Computed values

a-InGaZnO (In:Ga:Zn = 1:3:2), O atom (bonded to 1 In and 2 Ga; 2.44 Å from the defect) at an O vacancy holding one H (charge -1; as H on metal; the missing O was bonded to 1 In and 3 Ga; nearest metals Ga at 1.8 Å, Ga at 2.2 Å, In at 2.2 Å, Ga at 2.4 Å and Ga at 3.0 Å) by HSE06 on r2SCAN geometries (remark: such values missed their lab check; a learned potential made the glass; metals trap two of the electrons, and in HSE06 such forms are almost never as stable as charge +1; includes a lasting rearrangement of the glass) → electric quadrupole coupling constant C_Q of the O-17 nucleus 5.67 MHz
CuAl2 in I4/mcm, Ni migration by the vacancy mechanism, on Al's site, paired with a vacancy of Al by RPBE on r2SCAN geometries (remark: not checked against measurements) → solute–vacancy binding energy (positive = attractive) 0.28 eV
amorphous SiOCN with 11 at.% H (Si40O40N18C10H14 model), one Ar atom, at the bottleneck of one simulation cell, in a ring of 11 Si, 2 C, 2 N and 7 O atoms, centered 2.28 Å from the nearest atom of the unperturbed glass, shortest contact Ar–H 2.42 Å by rev-vdW-DF2 on r2SCAN+rVV10 geometries (remark: not checked against measurements; the glass is a bond-switching model) → permeation barrier (highest point on the lowest-barrier path through the glass, relative to the free gas) 0.43 eV, diffusion barrier (highest point on the lowest-barrier path through the glass, relative to the lowest-energy site) 0.67 eV
a-In-Zn-O (cation ratio In:Zn = 5:1), O atom (bonded to 3 In; 2.91 Å from the defect) at an O vacancy holding one H (charge +1; as H on metal; the missing O was bonded to 4 In; nearest metals In at 2.2 Å, In at 2.3 Å, In at 2.5 Å, In at 2.7 Å and Zn at 2.9 Å) by HSE06 on r2SCAN geometries (remark: such values missed their lab check; a learned potential made the glass) → electric quadrupole coupling constant C_Q of the O-17 nucleus 6.47 MHz
the gas-phase dissociative ionization e⁻ + SnF3Br → SnF3⁺ + Br + 2 e⁻ by ωB97M-V//ωB97X-D3(BJ) (remark: not checked against measurements) → thermochemical threshold at 0 K 13.11 eV
Li/Ga co-substituted wurtzite ZnO with cation-site fractions of 8.33% Li and 8.33% Ga, zero stress, one Zn40Li4Ga4O48 special quasirandom structure (SQS) by HSE06 on r2SCAN+rVV10 geometries (remark: this method missed its lab check) → calculated Eg (counting any defect levels) 2.38 eV
p(2×1)-O/Mo(110) (0.5 ML, threefold hollow), C atom (bonded to O and Ru, and to 2 Mo of the surface) of intact adsorbed tricarbonyl(2,3-dimethylbutadiene)ruthenium, adsorption density 0.89 nm⁻² by r2SCAN+rVV10 (remark: at best metastable, as a reacted form is lower) → C-O bond distance 1.25 angstrom, C-Ru bond distance 2.03 angstrom, shortest C–Mo bond length to the surface 2.22 angstrom, largest C(adsorbate)–Mo(surface) bond distance 2.25 angstrom, height h above the top non-H atom of the adsorbate-free slab 0.7 angstrom
the reaction CH3C(CH)OH* → CH2C(CH)OH* + H* on Ru(0001) by rev-vdW-DF2 → carbon-hydrogen distance in the activated complex (bond being broken) 1.52 angstrom, ν_imag of the transition state (magnitude, slab frozen) 917 cm^-1, net QTAIM charge on the adsorbate in the transition state -0.43 e, zero-point vibrational energy correction to the forward reaction barrier -0.15 eV
amorphous hydrogenated silicon nitride (SiN:H) with 20 atomic percent hydrogen (simulation cell Si44N62H26), reaction Si-H + HBr → Si-Br + H2 of one molecule with one Si-H bond, one typical site, r(Si–H) = 1.48 Å, CN of attacked Si = 1 H + 3 N, CN of leaving H = 1 Si by transition-state theory on r2SCAN+rVV10 (remark: not checked against measurements; the glass is a bond-switching model; no tunnelling or back reaction) → log₁₀(k0/s⁻¹) at 900 °C, with the zero-point term absorbed into the prefactor k0 12.5
the gas-phase dissociative ionization e⁻ + SiF(NH2)3 → Si(NH2)3⁺ + F + 2 e⁻ by r2SCAN-D4//ωB97X-D3(BJ) (remark: not checked against measurements) → thermochemical threshold at 0 K 12.33 eV
Nb-doped InGaZnO4 (R3m, 11.1% of Zn sites substituted, 1.4×10²¹ cm⁻³), Ga and Zn each in their own layers, periodic dopant array in the neutral charge state, lattice constrained to that of the undoped crystal (r2SCAN) by r2SCAN (remark: not checked against measurements) → average relative change in lattice parameter for an unconstrained cell 0.507 %, lattice strain Δc/c₀ at zero stress 0.712 %, basal-plane strain upon cell relaxation 0.404 %, (Δa/a)/N_dopant 3.72 Å³, calculated lattice-strain contribution to the doping-induced band gap change -0.064 eV
bare Cu(111), inhibitor layer of bis(dimethylamino)dimethylsilane (bound by SiMe2(NMe2)2 → SiC6H17N2* + ½ H2), 1.48 nm² cell by rev-vdW-DF2//r2SCAN+rVV10 (remark: r2SCAN+rVV10 missed its lab check on layers' densities and losses; the full layer is unfavourable at 200 °C and 100 Pa; this layer may not form) → reaction energy per additional molecule on increasing the coverage from 1.3 to 2 nm⁻² 0.37 eV, reaction energy per additional molecule on increasing the coverage from 2 to 2.7 nm⁻² -0.03 eV